Computed values

[r²SCAN] a-Sn15.9Zn13.8Ga5.7Mg5.3O59.3 (remark: a learned potential made the glass): static dielectric constant = 14.5
[r²SCAN] a-GeSiTe (atomic ratio Ge:Si:Te = 5:23:72) (remark: a learned potential made the glass): static dielectric constant = 15.1
[r²SCAN] a-Si23.8Li14.6Zn3.3O58.2 (remark: a learned potential made the glass): static dielectric constant = 6.17
[r²SCAN] a-Zr–Hf–Al–Si–O–N (22.5 at.% Zr, 5.6 at.% Hf, 4.2 at.% Al, 2.8 at.% Si, 57.6 at.% O and 7.1 at.% N) (remark: a learned potential made the glass): static dielectric constant = 21.1
[r²SCAN] a-GeTeSe (atomic ratio Ge:Te:Se = 40:21:39) (remark: a learned potential made the glass): static dielectric constant = 16.0
[r²SCAN] a-Ta20.7Sr13.8O65.5 (remark: a learned potential made the glass): static dielectric constant = 15.0
[r²SCAN] amorphous Al55Si28Hf17 oxide (remark: a learned potential made the glass): static dielectric constant = 8.16
[r²SCAN] a-Al25.6Zr7.1Si4.9O62.4 (remark: a learned potential made the glass): static dielectric constant = 9.85
[r²SCAN] amorphous Si80B20 oxynitride with 26% N (remark: a learned potential made the glass): static dielectric constant = 4.55
[r²SCAN] a-In16.9Sn12Al8.6O62.4 (remark: a learned potential made the glass): static dielectric constant = 14.7
[r²SCAN] a-Hf9.9Si9.9Ta7.9Al5.3O67.1 (remark: a learned potential made the glass): static dielectric constant = 11.1
[r²SCAN] a-In37.7Zn2.8O59.4 (remark: a learned potential made the glass): static dielectric constant = 15.5